Simulation summary

Al3Sc (Pm-3m, no. 221), F bound to the Sc vacancy, F neighboring 3 Al, incl. Sc vacancy formation, μ_F from F2(g), μ_Sc from pure Sc | r2SCAN (remark: not checked against measurements) | E_sol (no ZPE): -0.54 eV | ZPE-corrected solution energy: -0.52 eV
an extra La atom in amorphous Si2N2O, charge +3, Fermi level at mid-gap, mean over cells' lowest sites | DD-PBE0 on r2SCAN geometries (remark: not checked against measurements; a learned potential made the glass; the guest binds to a flaw of the glass in some cells) | E_sol vs. isolated La atom: -4.76 eV